Q: What does r2SCAN+rVV10 give for BCl3 on a distorted clean cubic TaN(100) surface (molecular adsorption, coverage 0.65 nm⁻²) (remark: this method missed its lab check; distant slab atoms move, so it may depend on the cell's size; the thin slab distorts; the surface is metastable, as it has a lower form; a bond of the surface opens)?
A: The binding energy to the surface (negative if bound) is -3.15 eV.

Task: estimate the r2SCAN+rVV10//rev-vdW-DF2 result for NO adsorbed on IrAl(110) exposing both Al and Ir atoms (remark: the same calculation in rev-vdW-DF2 missed its lab check).
Answer: ΔE_ads (negative for stable adsorption) -2.02 eV and E_f [NH3(g)/H2O(g)/H2(g) reference] 2.43 eV

Q: What does CCSD(T)-corrected RPA+rSE//r2SCAN+rVV10 give for MeNH2 adsorbed on β-Si3N4(0001) with 6.0 NH2 and 6.0 NH per nm² (coverage 0.67 per nm², intact) (remark: not checked against measurements)?
A: The binding energy to the surface (negative if bound) is -0.28 eV.

Task: estimate the RPA+rSE@PBEsol//r2SCAN+rVV10 result for SiH4 adsorption on Ge(100)-2×1 with a single Cl on each atom of every dimer (molecular adsorption, coverage 0.78 nm⁻²) (remark: not checked against measurements).
Answer: binding energy to the surface (negative if bound) -0.15 eV

Task: estimate the rev-vdW-DF2//r2SCAN+rVV10 result for aniline adsorbed on bare α-Al2O3(0001) (molecular adsorption, coverage 0.73 nm⁻²).
Answer: binding energy to the surface (negative if bound) -1.99 eV

Task: estimate the rev-vdW-DF2 result for SiF3N(CH3)2 adsorbed on CoSi(100) exposing both Co and Si atoms (remark: this method missed its lab check).
Answer: ΔE_ads (negative for stable adsorption) -0.90 eV and formation energy, gas references CH4, NH3, SiH4, HF and H2 -3.48 eV

Q: What does optB88-vdW//rev-vdW-DF2 give for Ir(EtCp)(cod) adsorbed on Ir(111) precovered with 3.7 NH per nm² (1.61 nm² cell, cod: 1,5-cyclooctadiene) (remark: the same calculation in rev-vdW-DF2 missed its lab check on clean surfaces; the search may have missed a lower arrangement of the layer)?
A: The ΔE_ads (negative for stable adsorption) is -1.36 eV.

Task: estimate the r2SCAN+rVV10 result for MeCN adsorbed on α-cristobalite SiO2(101) with 4.9 single silanols per nm² (coverage 0.61 per nm², intact) (remark: this method missed its lab check).
Answer: binding energy to the surface (negative if bound) -0.70 eV

Task: estimate the optB88-vdW//rev-vdW-DF2 result for (CH3)3CN-precovered Mo(110) (1.7 (CH3)3CN per nm²) with adsorbed SiH4 (supercell area of 1.75 nm²) (remark: the same calculation in rev-vdW-DF2 missed its lab check on clean surfaces; an adsorbed state may be short-lived; it may split as it lands).
Answer: ΔE_ads (negative for stable adsorption) -2.40 eV

Task: estimate the rev-vdW-DF2 result for adsorbed CH3C(O)CHCO on Cu(111) (remark: this method missed its lab check).
Answer: ΔE_ads (negative for stable adsorption) -0.96 eV and E_f [CH4(g)/H2O(g)/H2(g) reference] 5.36 eV

Task: estimate the RPBE//rev-vdW-DF2 result for AlH(CH3)2 on Al/Ni-terminated NiAl(110) at an initial Al adatom coverage of 12.8 × 10¹⁴ cm⁻² (supercell area of 0.94 nm²) (remark: the same calculation in rev-vdW-DF2 missed its lab check on clean surfaces).
Answer: ΔE_ads (negative for stable adsorption) -0.83 eV and adsorption energy relative to that on the clean surface (positive = destabilized) 0.24 eV

Q: What does r2SCAN+rVV10 give for SF6 on Si(110) terminated by one H atom per surface Si atom (molecular adsorption, coverage 0.80 nm⁻²) (remark: not checked against measurements)?
A: The binding energy to the surface (negative if bound) is -0.18 eV.

Task: estimate the r2SCAN+rVV10//rev-vdW-DF2 result for Si-precovered Ru(0001) (11.8 Si per nm²) with adsorbed RuO4 (supercell area of 1.02 nm²) (remark: the same calculation in rev-vdW-DF2 missed its lab check on clean surfaces; it may split as it lands; the layer has a lower arrangement that the search missed).
Answer: ΔE_ads (negative for stable adsorption) -10.04 eV

Q: What does r2SCAN+rVV10 give for EtSH adsorbed on TiN(111), with a full layer of O in the places of the next N, and H on one O in three (molecular adsorption, coverage 1.08 nm⁻²) (remark: not checked against measurements; an idealized termination)?
A: The binding energy to the surface (negative if bound) is -0.69 eV.

Task: estimate the rev-vdW-DF2 result for CH3C-precovered Rh(111) (4.0 CH3C per nm²) with adsorbed HCOOH (supercell area of 1.01 nm²) (remark: this method missed its lab check on clean surfaces).
Answer: ΔE_ads (negative for stable adsorption) -0.74 eV

Task: estimate the r2SCAN+rVV10//rev-vdW-DF2 result for SiCl3OC(CH3)(CHC(CH3)(O)) on CoSi2(111) terminated by silicon (remark: the same calculation in rev-vdW-DF2 missed its lab check; a lower, chelated state may have been missed).
Answer: ΔE_ads (negative for stable adsorption) -1.58 eV and formation energy, gas references CH4, H2O, SiH4, HCl and H2 1.46 eV